Ag2PdO2 (space group #71) | LAK | enthalpy of formation: -0.46 eV/atom